Simulation summary

| Formula | System | Theory | Remark | Result |
|---|---|---|---|---|
| gaseous InBr3(py)⁺ | doublet, cation of: tribromo(pyridine)indium | ωB97X-D3(BJ) | - | energy of zero-point vibrations 2.571 eV |
| an extra C atom in amorphous Ta2N | mean over cells | r²SCAN | not checked against measurements; an unconverged hop may be higher; a learned potential made the glass | zero-point correction to the activation energy of diffusion -0.02 eV |
| thermal ALD of RhAl on Al/Rh-terminated RhAl(110) from Rh(acac)(CO)2, then AlH3(N(CH3)3) | doses: 10 Pa for 2 s then 100 Pa for 10 s, with 5 s purges, acac: acetylacetonate | a mean-field microkinetic model on optB88-vdW//rev-vdW-DF2 (worse than guessing on published processes) | this model missed its lab check; the model has no sink for the precursor's carbon, so any that stays limits growth; saturation is unsure, as dense layers rebuild the surface; the cycles deposit an excess of the co-reactant's metal, off the film's composition, with solid Al2O3 favoured; the co-reactant alone keeps depositing its own metal | net number of Al atoms deposited per unit area per cycle at 100 °C 120 atoms/nm²; net number of Rh atoms deposited per unit area per cycle at 100 °C 1.3 atoms/nm²; net number of Al atoms deposited per unit area per cycle at 400 °C 1.1e+07 atoms/nm²; net number of Rh atoms deposited per unit area per cycle at 400 °C 0.73 atoms/nm² |
| Ca-Hf co-doped h-BN-like Al₀.₆₇Sc₀.₃₃N (2.08% Ca, 2.08% Hf of cation sites), constrained to be planar | cell and ions relaxed to zero stress, single Al₃₀Sc₁₆HfCaN₄₈ SQS cell | r2SCAN+rVV10 | - | average AIM (Bader) charge of Al 2.51 e; average AIM (Bader) charge of Sc 1.88 e; average AIM (Bader) charge of Ca 1.38 e; average AIM (Bader) charge of Hf 2.36 e; average AIM (Bader) charge of N -2.27 e |
| regular Si-N bond near the interface of Si3N4 on the polar faces of GaN | 1.1 Å into the amorphous Si3N4 from interface 2, the N face, (000-1), of GaN against Si3N4, total charge 0, reaction: Si-N + H2O → Si-OH + H-N | HISS | one path at one site in one model; the bonds that change differ from those named; an end point may not be fully relaxed; may include a change elsewhere in the stack; a higher saddle may be missing; more than one step, with one saddle converged; not checked against measurements | forward barrier height 1.61 eV |
| gaseous CFI3 | name: fluorotriiodomethane | ωB97X-D3(BJ) | - | energy of zero-point vibrations 0.235 eV; lowest harmonic frequency 104 cm-1; largest harmonic wavenumber 1075 cm-1 |
| interstitial N at the coincidence interface of Al-terminated θ-CuAl2(001) with O-terminated α-quartz SiO2(0001) | one solute atom per 1.08 nm², matched at 3:5 surface cells, rotated by 15°, SiO2 strained by 3.5% and -0.4% | RPBE | not checked against measurements; an idealized interface, with no sites tried inside the SiO2; the partner has distorted | ΔE_seg for the preferred segregation site, vs an interstitial site in bulk CuAl₂ (<0 = bound) -0.51 eV |
| GaV₂C MAX phase | - | RPBE | not checked against measurements | electron-phonon coupling constant λ 0.284; λtr (∥ a) 0.319; transport EPC constant λtr (c axis) 0.298; logarithmically averaged phonon energy ħω_log 29.9 meV |